Formula, Space group, Case, Method, Result, experimental value
InGaNSb, "R3m, No. 160", "biaxial ε∥ = +0.8%, (10-10) plane", PBE, cell volume per atom 22.7 Å³ per atom, -
HfSiO4, "Cmmm, No. 65", constrained to the TiSiO4 lattice, PBE, calculated smallest valence-to-conduction band gap at the same k-point 1.803 eV, -
CaMg3H8, Immm, at 6 GPa, PBEsol, electron effective mass 0.53 m₀, -
Co2P, Pnma, -, PET-OMat-S (machine-learned potential), ΔEf -0.53 eV/atom, "formation enthalpy = -179.9 kJ/mol (anti-PbCl2 type, from red phosphorus)"